Simulation summary

hydroxylated anatase TiO2(001), with 4.7 terminal OH per nm², surface O atom (bonded to H, and to C of the adsorbate; accepting an H bond from O, donating an H bond to O; 1.4 Å above the adsorbate-free surface's top heavy atom) beside reacted acetone (turned into C3H7O2 (with OH from the slab, on Ti)), coverage 0.78 per nm² by r²SCAN+rVV10 (remark: the real surface's full reconstruction is left out; other products may be lower) -> O–H bond length 0.97 Å, O(surface)-C(adsorbate) bond distance 1.42 Å, H···A hydrogen-bond length (accepted from O) 1.67 Å, H···A contact length of the donated hydrogen bond (A = O) 2.07 Å
hydroxylated monoclinic HfO2(-111) surface (2.3 terminal OH/nm², 2.3 bridging OH/nm²), surface O atom (bonded to H and Hf, and to Ti of the adsorbate; 0.1 Å above the adsorbate-free surface's top heavy atom) beside intact adsorbed TiF4, 0.76 nm⁻² coverage by r²SCAN+rVV10 -> O–H bond length 0.96 Å, O–Hf bond length 2.10 Å, O(surface)-Ti(adsorbate) bond distance 2.03 Å